| Formula | Symmetry | System | Functional | Calculated band gap [eV] |
|---|---|---|---|---|
| Sn3S2Se4 | P-3m1 | +4.5% biaxial strain in the (0001) plane | HSE06+D3 | 1.21 |
| LiZn2GaO4 | I-42m | - | DD-PBE0 | 4.24 |
| Sc3In2GaN6 | P3m1 | - | rev-vdW-DF2 | 1.25 |
| BaCa2PAs | P4mm | on the lattice of BaCa2PSb | TASK | 3.00 |